Computed values

Crystal  Symmetry  System  Method  Remark  Potential of zero charge (RPBE) [V]  Double-layer capacitance (RPBE) [μF/cm²]
molybdenum sulfide Mo3S4  R-3, no. 148  -  RPBE  on (10−11)  0.13  14.0
zinc tin bismuth antimonide ZnSnBiSb  R3m, no. 160  face: (1 0 4)  RPBE  on (10−14)  -0.41  19.7
manganese cobalt germanide Mn3Co4Ge  I4/mmm, no. 139  face: (1 1 4)  RPBE  on (114)  -0.34  21.0
bismuth gallium telluride BiGa3Te2  I4/mmm, no. 139  face: (1 1 0)  RPBE  on (110)  -0.38  14.0